First-principles data

AM05 run on B1 zirconium nitride finished: near-Fermi-level density of states (DOS, window half-width ≈ 0.2 eV) = 0.334 states/eV per atom, average band velocity magnitude at EF = 10.18 10⁵ m/s
DFT (PBEsol) run on RhSn (001) surface in No. 198, film thickness 7.7 Å finished: near-Fermi-level density of states (DOS, window half-width ≈ 0.2 eV) = 0.607 states/eV per atom
revPBE run on Au2CdHfSn2 (11-20) surface in No. 160, film thickness 6.9 Å finished: near-Fermi-level density of states (DOS, window half-width ≈ 0.2 eV) = 0.640 states/eV per atom
DFT (r2SCAN) run on YNiSi3 in No. 65 finished: near-Fermi-level density of states (DOS, window half-width ≈ 0.2 eV) = 0.247 states/eV per atom
WC run on ordered Sn0.25Si0.25Ge0.5 in No. 156 finished: near-Fermi-level density of states (DOS, window half-width ≈ 0.2 eV) = 0.071 states/eV per atom
DFT (PBE) run on C40 TaSi2 in P6222, (0001) surface, 6.6 Å film finished: near-Fermi-level density of states (DOS, window half-width ≈ 0.2 eV) = 0.867 states/eV per atom
DFT (PBEsol) run on NiZnInBi in No. 156 finished: near-Fermi-level density of states (DOS, window half-width ≈ 0.2 eV) = 0.393 states/eV per atom, average band velocity magnitude at EF = 8.166 10⁵ m/s
PBE+D2 run on CuAl6 in C2/m, (100) surface, 13.3 Å film (remark: doubtful) finished: near-Fermi-level density of states (DOS, window half-width ≈ 0.2 eV) = 0.413 states/eV per atom
SCAN run on NaFeAs (sodium iron arsenide) in No. 129 finished: near-Fermi-level density of states (DOS, window half-width ≈ 0.2 eV) = 0.461 states/eV per atom
revPBE run on YTlGe in No. 63 finished: near-Fermi-level density of states (DOS, window half-width ≈ 0.2 eV) = 0.498 states/eV per atom
DFT (r2SCAN) run on PdNiGeSi (100) surface in No. 31, film thickness 10.0 Å (remark: doubtful) finished: near-Fermi-level density of states (DOS, window half-width ≈ 0.2 eV) = 0.342 states/eV per atom
DFT-LDA run on AgCuO2 (010) surface in No. 12, film thickness 5.7 Å finished: near-Fermi-level density of states (DOS, window half-width ≈ 0.2 eV) = 0.676 states/eV per atom